| Formula | Space group | System | Functional | Platinum vacancy energy E_vac with the random-phase approximation (RPA) correction [eV] |
|---|---|---|---|---|
| TaPt5Al | P4/mmm | neutral Pt vacancy | r2SCAN with the RPA's correction | 1.92 |